First-principles data

[r2SCAN meta-GGA] K2NaLiSe2 in P-4m2, tetragonal: mean electronic dielectric constant ε∞ = 3.603, direction-averaged n(0) = 1.898, Δn (ne − no) = -0.017
[HSE06 hybrid DFT] Nd2Ru2GeSi in P4mm, at 4 GPa: calculated bandgap = 0.00 eV
[HSE06 hybrid DFT] Ti4AlC2Se in P-6m2: calculated bandgap = 0.00 eV
[r2SCAN meta-GGA] Cs2TiF6 in P-3m1, trigonal (remark: without LO-TO splitting): highest Γ-point phonon frequency = 588 cm⁻¹